Q: What does r2SCAN+U give for LiTi2O4 (Imma, no. 74)?
A: The largest atomic magnetic moment is 0.56 μ_B, the magnetic polarization J is 0.00 T and the min(E_non-FM) − EFM is -9 meV per magnetic atom.

Task: estimate the r2SCAN+U result for Ba2Mn2Fe7GaO16 (Pc).
Answer: compression modulus 115 GPa

Q: What does r²SCAN give for the (01-1) surface of Nb2V5O10 (P-1)?
A: The E_vac − E_VBM is 3.29 eV.

Task: estimate the r2SCAN+rVV10 result for Sc3Si4Bi3 (P2/m, no. 10).
Answer: density 6.36 g/cm^3 and E_hull (compound itself excluded from the hull) 65 meV/atom

Task: estimate the r2SCAN+rVV10 result for K3TiTe3 (Cmce, no. 64).
Answer: ΔEf -1.13 eV atom⁻¹

Q: What does r2SCAN+rVV10 give for BiSeO2 (P1, no. 1)?
A: The magnetization M is 0.00 μ_B/atom.

Q: What does r²SCAN give for PtAu2O5 (P-1, no. 2)?
A: The volume is 12.5 Å3/atom.

Q: What does r2SCAN+U give for Cd3Ni2Mn3O8 (C222, no. 21)?
A: The compression modulus is 165 GPa.

Q: What does r2SCAN, Reuss's bound at 300 K give for TiVN2 (I41/amd)?
A: The r2SCAN-calculated K_Reuss at room temperature is 266.8 GPa.

Q: What does r2SCAN+U give for RhVOF4 (P-1, no. 2)?
A: The density is 4.72 g/cm^3 and the E_hull (compound itself excluded from the hull) is 53 meV/atom.

Q: What does r2SCAN with independent particles and HSE06's gap, where absorption reaches 1 per μm give for Wadsley–Roth Nb9VO25 (gap: HSE06, wavelength: 589, thickness: 500) (remark: by direct transitions alone, 0.58 eV above the indirect gap)?
A: The E(α = 1 μm⁻¹) is 4.11 eV.

Task: estimate the GGA-PBEsol result for In3B4 (C2/m).
Answer: volume 15.9 Å3/atom